Calculated properties

[r2SCAN with HSE06 band edges] B6P (space group R-3m), Ge on P's site: free-to-bound emission linewidth at 300 K (electron capture in charge state 0) = 0.33 eV